DFT results

Crystal	Space group	System	experiment	Functional	Result
corundum-type indium oxide	R-3c, #167	-	band gap = 3.0 eV (corundum type, approximate)	HSE06@PBE	calculated bandgap 2.40 eV
MnSnN2	C2/m	+2.4% biaxial strain in the (010) plane	-	GGA-PBE	cell volume per atom 12.3 Å^3/atom
Ru$_6$MoSi$_6$	P6/mmm, #191	in the Co$_6$MoSi$_6$ lattice	-	r²SCAN+rVV10	calculated bandgap 0.00 eV
FeCo$_2$PtNi$_4$	P4mm, #99	-	-	GGA-PBE	net magnetization 1.14 Bohr magnetons per atom